Computed values

formula & space group & system & method & remark & directional harmonic mean hole mass ⟨1/m$_h$*⟩⁻¹ [mₑ] \\
\hline
tetragonal ScTaN$_2$O & P4mm & pressurized to 10 GPa & HSE06 & doubtful & 0.513 \\
tetragonal BeCdSnO$_4$ & I$\bar{4}$ & - & r2SCAN & doubtful & 2.146 \\
CsCdBiBr6 & P312 & - & PBEsol & doubtful & 5.963 \\
C6H6N2O4S & Cc & +1.5% shear strain between [001] and [010] & HSE06+D3 & doubtful & 2.837 \\
rhombohedral Ba$_3$Te$_2$O$_9$ & R$\bar{3}$m & - & TASK & doubtful & 1.715 \\
monoclinic C$_6$H$_9$N$_3$S$_2$ & P2$_1$ & - & r2SCAN+D3(BJ) & doubtful & 7.995 \\
monoclinic C$_3$FN & P2$_1$/m & pressurized to 3 GPa & rev-vdW-DF2 & - & 2.446 \\
monoclinic SiIBr$_2$ & C2/m & same cell size and shape as GeIBr$_2$ & GLLB-SC & - & 1.946 \\